Crystal, Symmetry, Theory, Result, experimental value
Gd₄O₄Se₄Ti, C2/m, r²SCAN shifted to the HSE06 gap, refractive index nb at 589 nm 1.98; refractive index at 589 nm at 5° to the c axis 2.57; index of refraction at 589 nm approximately perpendicular to the bc-plane 2.64, -
silver magnesium tin sulfide Ag₂MgSnS₄, P4̄2m, r²SCAN shifted to the HSE06 gap, ordinary refractive index at 589 nm 2.49; c-axis refractive index at 589 nm 2.78, -
barium calcium magnesium fluoride Ba₂CaMg₃F₁₂, R3̄m, r²SCAN shifted to the HSE06 gap, ordinary refractive index at 589 nm 1.47; c-axis refractive index at 589 nm 1.48, -
Be2CoBr6, C2/c, r²SCAN+U+rVV10 shifted to the HSE06 gap, refractive index nb at 589 nm 1.87; refractive index at 589 nm at 40° to the c axis 1.87; refractive index for 589 nm light polarised at an angle of 16° to the a-axis 1.89, -
barium cerium fluoride Ba₂CeF₈, C2/m, r²SCAN shifted to the HSE06 gap, refractive index nb at 589 nm 1.64; refractive index at 589 nm at 5° to the c axis 1.66; index of refraction at 589 nm approximately perpendicular to the bc-plane 1.67, -
Cl₂O₂Zn, P1̄, r²SCAN+rVV10 shifted to the HSE06 gap, refractive index at 589 nm at 41° to the c axis 1.65; refractive index for 589 nm light polarised at an angle of 18° to the a-axis 1.67; refractive index at 589 nm at 50° to the c axis 1.76, -
Cl₄Cs₃F₃Pb₂, Imm2, r²SCAN+rVV10 shifted to the HSE06 gap, refractive index na at 589 nm 1.71; refractive index nb at 589 nm 1.78; c-axis refractive index at 589 nm 1.89, -
Sr2CaPbSe4, P2/m, r²SCAN shifted to the HSE06 gap + spin-orbit coupling, "refractive index na at 589 nm 2.72; n(589 nm, E ⊥ ab) 2.77; refractive index nb at 589 nm 2.80", -
silver tantalum sulfide AgTaS₃, P2₁/m, r²SCAN+rVV10 shifted to the HSE06 gap, refractive index at 589 nm at 15° to the c axis 3.26; refractive index nb at 589 nm 3.47; refractive index for 589 nm light polarised at an angle of 27° to the a-axis 3.43, -
barium silver fluoride BaAgF₅, P1̄, r²SCAN shifted to the HSE06 gap, refractive index n at 41° from [010] (λ = 589 nm) 1.54; refractive index n at 49° from [010] (λ = 589 nm) 1.88; refractive index at 589 nm at 22° to the c axis 1.93, -
silver uranium bromide AgUBr₅, C2/c, r²SCAN+rVV10 shifted to the HSE06 gap, refractive index for 589 nm light polarised at an angle of 33° to the a-axis 1.93; refractive index nb at 589 nm 2.03; refractive index at 589 nm at 53° to the c axis 2.05, -
niobium iodide NbI₅, P1̄, r²SCAN shifted to the HSE06 gap + spin-orbit coupling, refractive index n at 30° from [010] (λ = 589 nm) 2.49; refractive index at 589 nm at 42° to the c axis 2.54; refractive index for 589 nm light polarised at an angle of 48° to the a-axis 3.06, -
rubidium lithium rhodium fluoride Rb₂LiRh₃F₁₂, R3̄m, r²SCAN shifted to the HSE06 gap, ordinary refractive index at 589 nm 1.74; c-axis refractive index at 589 nm 1.67, -
rubidium lithium manganese chloride RbLiMnCl₄, P2₁/m, r²SCAN+U+rVV10 shifted to the HSE06 gap, refractive index nb at 589 nm 1.70; refractive index for 589 nm light polarised at an angle of 35° to the a-axis 1.71; refractive index at 589 nm at 44° to the c axis 1.73, -
scandium chromium niobium oxide ScCrNbO₆, P3̄1c, r²SCAN+U shifted to the HSE06 gap, ordinary refractive index at 589 nm 2.65; c-axis refractive index at 589 nm 2.52, -
monoclinic B₂Mg₂O₅, -, r²SCAN shifted to the HSE06 gap, refractive index nb at 589 nm 1.59; refractive index for 589 nm light polarised at an angle of 32° to the a-axis 1.63; refractive index at 589 nm at 47° to the c axis 1.66, "refractive index 1.639 (suanite, at 589 nm, biaxial crystal)"